DFT-r2SCAN predicts that SrMnSbF [P4/nmm, #129] (-0.75% (001) biaxial strain) has a strain normal to the (001) plane of 0.830 %.
DFT-r2SCAN gives SrCaHf2O6 [I-42m, #121] (-2.4% (001) biaxial strain) a strain normal to the (001) plane of 1.248 %.
DFT-PBEsol gives Y2GeMoS8 [I-4m2, #119] (-1% (001) biaxial strain) a strain normal to the (001) plane of 0.606 %.
DFT-PBE gives LaNbO4 [I41/a] (+0.5% biaxial strain in the (001) plane) a strain normal to the (001) plane of -0.447 %.
DFT-r2SCAN predicts that defect chalcopyrite ZnGa2S4 (+2% (001) biaxial strain) has a strain normal to the (001) plane of -1.994 %.
DFT-PBE predicts that LiGdOS [P4/nmm, #129] (+0.5% (001) biaxial strain) has a strain normal to the (001) plane of -0.363 %.
DFT-PBE gives chalcopyrite CuGaTe2 [I-42d] (+0.8% biaxial strain in the (001) plane) a strain normal to the (001) plane of -0.879 %.
DFT-PBEsol gives CoNiB2 [Amm2] (-3% biaxial strain in the (001) plane) (remark: doubtful) a strain normal to the (001) plane of 2.742 %.